## V6RhCu in Pm-3, neutral V-on-Cu antisite, 32-atom cell, from the pure elements
r²SCAN results
ΔE_f: -0.51 eV

## Ag1 Au2 Cs1 Se2 in C2/m, v_Cs (q = 0), 36-atom simulation cell, with respect to the elemental phases
MS-PBEl results
remark: doubtful: it includes the strain energy of another functional's geometry
ΔE_f: 2.99 eV

## Ba1 La1 O6 Ti2 in P4/mmm, N_i (q = 0), 30-atom simulation cell, with respect to the elemental phases
HSE06 results
remark: doubtful: it includes the strain energy of another functional's geometry
ΔE_f: 2.63 eV

## Ga1 Sn2 Y6 in P-62m, Ga_Sn (q = 0), 27-atom simulation cell, with respect to the elemental phases
LDA results
remark: doubtful: it includes the strain energy of another functional's geometry
ΔE_f: 0.92 eV

## NbMoS2Se2 in Pm, neutral S vacancy (site 1 of 4), 24-atom cell, from the pure elements
BEEF-vdW results
remark: doubtful: it includes the strain energy of another functional's geometry
ΔE_f: 3.23 eV

## Ba2 Bi1 Nb1 O6 in I4/m, Nb_Bi (q = 0), 40-atom simulation cell, with respect to the elemental phases
r2SCAN+D3(BJ) results
ΔE_f: -2.78 eV

## La2 Lu1 O9 Y3 in P3m1, v_La (q = 0) (site 1 of 2), 45-atom simulation cell, with respect to the elemental phases
GGA-PBEsol results
ΔE_f: 12.72 eV

## Ni6 Si1 V1 in P4/mmm, Va_V (q = 0), 32-atom simulation cell, with respect to the elemental phases
r²SCAN results
ΔE_f: 1.84 eV